Simulation summary

cristobalite-like BO4P by rev-vdW-DF2 -> unit-cell edge length a 4.337 Å, lattice parameter c 6.690 Å; vs observed: a = 4.34, c = 6.65 Å (tetragonal, grown by chemical transport)
Na2Ta4O11 (sodium tantalum oxide) (R-3c) by SCAN -> unit-cell edge length a 6.194 Å, lattice parameter c 36.555 Å; vs observed: a = 6.198 Å (natrotantite)
Rh2O3 (rhodium oxide) (R-3c) by rVV10 -> unit-cell edge length a 5.233 Å, lattice parameter c 14.042 Å; vs observed: a = 5.127 Å (I, corundum, 298 K)
A15 GaMo3 by BEEF-vdW -> unit-cell edge length a 4.974 Å; vs observed: a = 4.944 Å (A15)